DFT results

polar orthorhombic (Pca21) Hf0.5Zr0.5O2 with Zn on 3.12% of the cation sites and compensating vacancies on 1.56% of the O sites, (001) film, -2% biaxial strain, Zr16Hf15ZnO63 SQS cell, homogeneous polarization switching via the tetragonal phase; r2SCAN+rVV10; volume per cation site (TS) 32.57 Å³; calculated bandgap energy (at the transition state) 4.25 eV
Si, Zn-F pair (Zn_Si–F_i), net spin moment: 1 μB for charge 0, 0 μB for charge -1; HSE06 (remark: such barriers missed their lab check, and real ones can be far lower); Marcus activation energy for electron capture by the defect in charge state 0 0.38 eV; ΔEb for h⁺ capture (Marcus), initial charge state -1 0.10 eV
hydroxylated β-Ga2O3(010) surface with 5.8 terminal and 5.8 bridging OH groups per nm², F atom (bonded to Ga of the surface; accepting an H bond from O) of reacted HF (split into F (on Ga) and H2O (with OH from the slab, with no bond to the surface)), adsorption density 0.73 nm⁻²; HSE06 ΔSCF on r2SCAN+rVV10 geometries (remark: its lab check passed, but had no case like this; other products may be lower); F 1s binding energy (referenced to the vacuum level of the adsorbate-free surface, calibrated to one measured line) 689.34 eV
0.25 ML O(fcc)/Ir(111)-(2×2), Br atom (bonded to Si, and to Ir of the surface; one of 3 alike) of intact adsorbed SiBr4, adsorption density 0.98 nm⁻²; r2SCAN ΔSCF on r2SCAN+rVV10 geometries (remark: its lab check passed, but had no case like this; at best metastable, as a reacted form is lower); Br 3d5/2 binding energy (referenced to the Fermi level, calibrated to one measured line) 68.62 eV